Simulation summary

bare Si(100), with buckled dimers (p(2×2)), band of the Si-O stretch of O bonded to Mo and Si (mixed with the Mo-O stretch of O bonded to Mo and Si; one mode per cell) at the reacting site after the step MoO2Cl2 → MoO2Cl* + Cl*, 1.2 nm² cell | PBEsol (remark: not checked against measurements; the product may have lower forms) | IR intensity per cell with the field normal to the surface 13 km/mol
NH2/NH-terminated β-Si3N4(0001) (6.0 NH2 nm⁻², 6.0 NH nm⁻²), band of the N-H stretch of hydrogen-bonded NH bonded to two Si (mixed with the antisymmetric C-H stretch of CH2 bonded to C and Si; the lower in wavenumber of 2 such; 2 modes per cell) at the reacting site after the step N-H* + Si(nPr)Cl3 → N-Si(nPr)Cl2* + HCl, 1.5 nm² per periodic cell | PBEsol (remark: not checked against measurements; the product may have lower forms; rough, from few k-points) | in-plane IR intensity per cell (x + y) 1800 km/mol
α-cristobalite SiO2(101) slab bearing 4.9 single silanols (≡Si-OH) per square nanometer of surface, band of the Si-O stretch of OH bonded to Si (mixed with the bend of OH bonded to Si; motion of the slab's own bonds; 3 modes per cell) at the reacting site before the step Hf-O-H* + ZrCl4 → Hf-O-ZrCl3* + HCl (earlier: HfCl4 binds at O-H and loses Cl as HCl, then H2O replaces the grafted group's Cl with OH, releasing HCl (three times)), 1.6 nm² per periodic cell | rev-vdW-DF2 (remark: not checked against measurements) | IR intensity per cell with the field normal to the surface 220 km/mol
(10-10) surface of AlN with one NH2 group bonded to each outermost aluminum and one hydrogen atom to each outermost nitrogen, band of the bend of NH bonded to Al and Hf (the higher in wavenumber of 2 such; one mode per cell) at the reacting site after the step N-H* + Hf(NEtMe)4 → N-Hf(NEtMe)3* + HNEtMe, 0.9 nm² per periodic cell | rev-vdW-DF2 (remark: not checked against measurements; the product may have lower forms) | IR intensity per cell with the field normal to the surface 59 km/mol
NH2/NH3-terminated GaN(0001) (3:1 ratio, all surface Ga atoms capped), band of the antisymmetric N-H stretch of weakly hydrogen-bonded NH2 bonded to Ga (the higher in wavenumber of 2 such; 3 modes per cell), 1.0 nm² per periodic cell | rev-vdW-DF2 (remark: not checked against measurements; the slab has an unscreened polarization field) | IR intensity per cell with the field normal to the surface 0.3 km/mol
clean Si0.75Ge0.25(001)-2×1, band of the Si-Si stretch of SiH3 bonded to Si (mixed with the motion of the slab's own bonds; one mode per cell) at the reacting site after the step SiH4(g) → SiH3* + H* (at the two atoms of one dimer (bare Si and bare Si)), 2.4 nm² per periodic cell | PBEsol (remark: not checked against measurements; the product may have lower forms) | IR intensity per cell with the field normal to the surface 0.2 km/mol
otherwise hydrogen-covered (11-20) face of 4H-SiC, band of the Si-H stretch of SiH bonded to three C (the higher in wavenumber of 2 such; 2 modes per cell) at the reacting site after the step SiH4(g) → SiH3* + H* (at two bonded surface atoms (bare Si and bare C)), 1.1 nm² per periodic cell | rev-vdW-DF2 (remark: not checked against measurements; the product may have lower forms) | IR intensity per cell with the field normal to the surface 12 km/mol
H-terminated Ge(100)-(2×1) (one H per dimer atom), band of the antisymmetric C-H stretch of CH3 bonded to N (the lower in wavenumber of 2 such; 9 modes per cell) at the reacting site after the step Ge-H* + Hf(NMe2)4 → Ge-Hf(NMe2)3* + HNMe2, 1.3 nm² per periodic cell | r2SCAN+rVV10 (remark: not checked against measurements; this method's intensities are noisy on Si and Ge, and weak ones by twofold or more; the product may have lower forms) | IR intensity per cell with the field normal to the surface 110 km/mol
hydroxyl-covered (0001) face of alpha-Al2O3 with 15.3 bridged OH groups/nm², band of the bend of CH bonded to two C and Hf (mixed with the C-C stretch of CH bonded to two C; the 3rd highest in wavenumber of 8 such; one mode per cell) at the reacting site after the step O-H* + Hf(MeCp)2Me(OMe) → O-Hf(MeCp)2(OMe)* + CH4, 1.4 nm² per periodic cell | rev-vdW-DF2 (remark: not checked against measurements; the product may have lower forms) | IR intensity per cell with the field normal to the surface 0.9 km/mol
hydroxylated monoclinic HfO2(-111) slab carrying 2.3 bridging and 2.3 terminal OH groups per square nanometer, band of the bend of OH bonded to two Hf (the 3rd highest in wavenumber of 5 such; one mode per cell) at the reacting site before the step O-H* + O-HfCl3* → (O)2HfCl2* + HCl (earlier: HfCl4 binds at O-H and loses Cl as HCl), 1.3 nm² per periodic cell | r2SCAN+rVV10 (remark: not checked against measurements) | IR intensity per cell with the field normal to the surface 73 km/mol
Ru(0001) (clean), band of the C-H stretch of CH2 bonded to C and three Ru (the higher in wavenumber of 2 such; one mode per cell) at the reacting site before the step Et* + H* → C2H6 (earlier: C2H6 dissociates at a bond to H), 1.0 nm² per periodic cell | PBEsol (remark: not checked against measurements) | IR intensity per cell with the field normal to the surface 1.2 km/mol